Crystal	Space group	Case	Theory	Density of states within about 0.2 eV of the Fermi energy [states/eV per atom]
WNb(010) surface	#65	13.7-Å-thick slab	r2SCAN	0.763